Compound & System & Functional & Remark & Result \\
\hline
β-trisilicon tetranitride & Os$_{\mathrm{Si}}$ defect, charge state -1, total spin 1/2, point group approx. Cs & HSE06 hybrid DFT & - & total spin population on the N atoms 0.28 electrons; total spin population on the Os atoms 0.66 electrons; total spin population on the Si atoms 0.07 electrons \\
bare cubic TaN(100), distorted & F atom (in CF2; bonded to C; one of 2 alike) of reacted CF3 (split into CF2 (on Ta) and F (on Ta)), coverage 0.65 per nm² & r2SCAN ΔSCF on r2SCAN+rVV10 geometries & its lab check passed, but had no case like this; the thin slab distorts; the surface is metastable, as it has a lower form; the slab is probably too thin, so it may be 0.4 eV off; other products may be lower & F 1s core-level binding energy relative to E$_{F}$ (calibrated against one experimental peak) 685.42 eV \\